Computed values

r2SCAN on HSE06 geometries run on baddeleyite (zirconium(IV) oxide), W_Zr, charge 0, spin 1, about C1 symmetry, nucleus: W with 7 O at 2.02 to 2.20 Å, part of the defect and with the most spin (remark: transition-metal guests' couplings missed their lab check; the orbital term is left out, and may be large; the isotropic part lacks core polarization; in a test radical the isotropic part was over 25% off the all-electron value) finished: anisotropic ¹⁸³W hyperfine coupling constant b (A∥ = a + 2b) = 8.26 MHz
optB86b-vdW on r2SCAN geometries run on niobium disilicide in P6₂22, No. 180, calcium impurity atoms dissolved, chemical potentials bounded by the elemental phases or spontaneous vacancy formation, competing compounds not considered (remark: the same calculation in r2SCAN missed its lab check) finished: activation energy for Si-vacancy-mediated diffusion at equilibrium under Nb-rich conditions, referenced to the most stable site = 2.09 eV, Q (V_Si mechanism, equilibrium, Si-rich, from the most stable site) = 4.78 eV
rev-vdW-DF2 run on Mo in place of one Si atom 2.3 Å below the Mo/Si-terminated tetragonal MoSi2(110) surface (remark: this method missed its lab check on pure metals) finished: energy to replace one silicon atom with molybdenum using the elemental solids as reservoirs = 2.18 eV, E_segr from a like site at 4.5 Å depth to this site (negative if exothermic) = -0.82 eV
r²SCAN run on amorphous InGaZnO₄ (a-InGaZnO₄), H atom (neighbours Zn at 1.89 Å (which has 3 O), In at 2.12 Å (4 O), In at 2.16 Å (4 O), In at 2.17 Å (5 O); nearest O at 2.60 and 2.63 Å) at an O vacancy holding one H (charge 0; as H on metal; the missing O was bonded to 3 In and 1 Zn; nearest metals Zn at 1.8 Å, In at 1.9 Å, In at 2.3 Å, In at 2.3 Å and Ga at 3.5 Å) (remark: a learned potential made the glass; it may ionize in a larger cell; this form is never the stable one in HSE06) finished: local s spin magnetization inside the PAW sphere = 0.032 electrons